scheelite-type barium molybdate [I41/a], ruthenium replacing molybdenum (RuMo), substituted fraction x = 1/8 | PBEsol | total spin moment m_s of the cell: 2 μ_B | maximum spin magnetic moment on a single atom: 0.861 μ_B
V2WFe [Fm-3m], manganese replacing vanadium (Mn_V), substituted fraction x = 1/16 | PBEsol | density of states within about 0.4 eV of the Fermi energy: 0.859 states/eV per atom | spin polarization near E_F: 12.21 % | total spin moment m_s of the cell: 2.685 μ_B | maximum spin magnetic moment on a single atom: 1.540 μ_B
Lu2NbVO8 [I-4m2] | WC | harmonic mean of the directional hole effective masses: 5.451 m_e
NaAg3ZrSe3S [R3m] | MACE-MPA-0 (machine-learned potential) | atomic volume: 27.9 Å3/atom